Calculated properties

1. Sc2WC2 (C2/c), (10-1) surface: r²SCAN surface energy per unit area 1.8 J m-2
2. triclinic Hf₃ZrO (11-1) (P-1, no. 2): r²SCAN surface energy per unit area 2.1 J m-2
3. rhombohedral Ti₈C₄N (01-12) (R-3m, no. 166): r²SCAN surface energy per unit area 2.1 J m-2
4. LaPr3Ga4O12 (Pm), (121) surface: r²SCAN surface energy per unit area 1.3 J m-2
5. orthorhombic SrNiGe₂ (110) (Cmcm, no. 63), spin-restricted: r²SCAN surface energy per unit area 0.9 J m-2
6. monoclinic Ba₆AgO₂ (100) (C2/c, no. 15): r²SCAN surface energy per unit area 0.2 J m-2
7. tetragonal Zn₄O₃Se (102) (I-42m, no. 121): r²SCAN surface energy per unit area 0.6 J m-2
8. cubic double perovskite Ba₂YIrO₆ (311): r²SCAN surface energy per unit area 1.4 J m-2